Calculated properties

We ran r²SCAN on hexagonal V₂Ba₃O₃S₄ (space group P6₃) and found that its gap slope with pressure is -18.1 meV/GPa, its calculated gap slope with log volume is 0.89 eV, its calculated least direct gap slope with log volume is 0.88 eV, its log moment slope with log volume is 0.12 and its hydrostatic bulk modulus is 49.2 GPa.
We ran r²SCAN on monoclinic tantalum(V) oxide (Ta₂O₅) (space group Cm) and found that its gap slope with pressure is 22.6 meV/GPa, its calculated gap slope with log volume is -3.31 eV, its calculated least direct gap slope with log volume is -3.43 eV and its hydrostatic bulk modulus is 147 GPa.